Computed values

r2SCAN+rVV10 predicts that the (110) face of InSe (indium monoselenide) (space group Pnnm) (Se termination above Se and In) has a mean in-plane tensile surface stress of 0.1 N/m. hybrid DFT (HSE06) predicts that tungsten incorporated on the hafnium sublattice complexed with an oxygen self-interstitial in monoclinic hafnium oxide (space group P2₁/c) (remark: W_Hf–O_i(-2) is lower with its parts further apart) has a pair binding energy for (W_Hf-Oᵢ)′′ formed from W_Hf× + Oᵢ′′ (positive = bound) of -0.22 eV. r2SCAN+rVV10 gives Pa₂O₂SeS₂ (space group R3̄m) an E_exf per unit area of 20.5 meV/Å², an E_exfoliation of 37 meV/atom, a monolayer IP of 6.32 eV and a monolayer electron affinity of 5.35 eV. DFT (r2SCAN) predicts that the (001) face of SrP₂ (space group P2₁/c) (half a layer of Sr termination above P) has an electron work function of 3.5 eV. DFT (r2SCAN) predicts that the (001) face of NiP (nickel monophosphide) (space group Cmc2₁) (P termination above Ni and, on the other side, 2 P termination above 2 Ni) has an average surface energy of 1.31 J m-2 and a mean tensile surface stress τ (in-plane average) of 2.4 N/m. DFT (r2SCAN) gives the (001) face of Sr₃AlN₃ (space group P2₁/c) (Sr termination above N) a γ_surf of 0.9 J m-2. DFT (r2SCAN) predicts that the (111) face of GaAl₂N₃ (space group Cm) (Ga₂AlN₃ termination above Al₃N₃, from the bulk band edges) has an IP of 6.1 eV. hybrid DFT (HSE06) gives hydrogen at an interstitial site in GaAlSb₂ (space group P4̄m2) an ε(1−/1+) − Ev of 0.58 eV and an Ec − ε(1−/1+) of 0.52 eV.